First-principles data

crystal, symmetry, functional, result
silver orthoarsenate, "R3c, No. 161", r²SCAN, Bader partial charge averaged over Ag sites 0.66 e; Bader partial charge averaged over As sites 2.76 e; Bader partial charge averaged over O sites -1.18 e
Se2Te4V3, "C2/m, No. 12", r2SCAN+rVV10, Bader partial charge averaged over V sites 1.21 e; Bader partial charge averaged over Te sites -0.49 e; Bader partial charge averaged over Se sites -0.83 e
CrIrTaTi, "F-43m, No. 216", r²SCAN, Bader partial charge averaged over Ti sites 1.42 e; Bader partial charge averaged over Ta sites 1.01 e; Bader partial charge averaged over Cr sites -0.10 e; Bader partial charge averaged over Ir sites -2.33 e
La2MgSn, "Fm-3m, No. 225", r²SCAN, Bader partial charge averaged over La sites 1.00 e; Bader partial charge averaged over Mg sites -0.12 e; Bader partial charge averaged over Sn sites -1.87 e